First-principles data

formula	space group	system	method	remark	result
3C-carborundum	-	migration of the Sb_Si–V_Si pair, path: the lowest for long-range travel, charge +1	r²SCAN	not checked against measurements	activation energy for migration under hydrostatic strain, volume change -1.5% 6.119 eV; activation energy for migration under hydrostatic strain, volume change +1.5% 5.634 eV; E_m at -2% biaxial (001) in-plane strain, most favourable orientation 5.795 eV; E_m at +2% biaxial (001) in-plane strain, most favourable orientation 5.200 eV; diffusion barrier for the most favourable orientation under uniaxial [110] loading, strain -1% 5.948 eV; diffusion barrier for the most favourable orientation under uniaxial [110] loading, strain +1% 5.788 eV
wurtzite BeO	P63mc	Ca migration by the vacancy mechanism, path: the lowest for long-range travel within one plane, on Be's site, paired with a vacancy of Be, charge -2	r²SCAN	a rival form or path lies close; not checked against measurements	activation energy for migration under hydrostatic strain, volume change -1.5% 2.237 eV; activation energy for migration under hydrostatic strain, volume change +1.5% 2.162 eV; migration energy at -2% biaxial strain in the (001) plane 2.170 eV; migration energy at +2% biaxial strain in the (001) plane 2.225 eV; diffusion barrier for the most favourable orientation under uniaxial [100] loading, strain -1% 2.131 eV; diffusion barrier for the most favourable orientation under uniaxial [100] loading, strain +1% 2.170 eV